First-principles data

With r2SCAN+U+rVV10, we obtain for TiW2O7 (P-1) a density of 7.77 g/cm³ and an energy above competing phases of 21 meV/atom.
With r2SCAN+rVV10, we obtain for monoclinic Hf$_{2}$CO$_{2}$ (C2/m, #12) a volume of 12.3 Å³ per atom.
With r2SCANh, we obtain for monoclinic MnFeO$_{3}$ (Cc, #9) (remark: the magnetic order is undecided) a largest atomic moment of 3.85 μB, a magnetisation of 0.00 T and a lead of parallel spins over the best other order of -165 meV per magnetic atom.
With r²SCAN, we obtain for cubic Mg$_{3}$IrO$_{6}$ (Ia$\bar{3}$, #206) a theoretical band gap of 0.85 eV.